Calculated properties

FeNi2 (Cmcm) by r²SCAN → local magnetic moment on Fe 3.08 Bohr magnetons
PuAc₃Rb₄S₈ (R3̄m) by r2SCAN+rVV10 → local magnetic moment on Pu 4.78 Bohr magnetons